formula  method  remark  result
BeTi/a-Al2O3  r2SCAN  a learned potential made the glass  separated-electrode WF 3.57 eV; unrelaxed W_sep 3.58 J m-2
Fm-3m TiN(100) on Immm CsS(010)  r2SCAN+rVV10  this method failed a lab check: work of separation  work of separation 0.441 J m-2
As2O5(100) (P2_12_12_1)/BaSnO3(100) (Pm-3m)  r2SCAN+rVV10  -  work of separation 1.25 J m-2; shortest interatomic distance across the interface 1.67 Å; interface dipole 4.08 eV
TaRu(110) (P4/mmm)/Mg3BN3(10-12) (P6_3/mmc)  r2SCAN+rVV10  -  shortest interatomic distance across the interface 1.97 Å; interface dipole 2.38 eV
MgSb2O6(001) (P4_2/mnm)/LaNbO4(110) (C2/c) heterostructure  r2SCAN+rVV10 with HSE06 band edges  -  valence band offset of MgSb2O6 with respect to LaNbO4 -0.403 eV; conduction band offset of MgSb2O6 with respect to LaNbO4 -2.39 eV
Ge(110) (Fd-3m)/LiO(10-10) (P6_3/mmc)  r2SCAN+rVV10  -  work of separation 0.272 J m-2; shortest interatomic distance across the interface 2.00 Å; interface dipole 1.77 eV
I4/mmm In(101) on P42/mnm Ti2N(210), fit 3  r2SCAN+rVV10  -  work of separation 2.58 J m-2; shortest interatomic distance across the interface 2.59 Å; work function difference (In minus Ti2N) -0.0641 eV
Nb3Sn(100) (Pm-3n)/HfN(100) (Fm-3m)  r2SCAN+rVV10  -  work of separation 3.03 J m-2; shortest interatomic distance across the interface 2.22 Å; work function difference (Nb3Sn minus HfN) 1.36 eV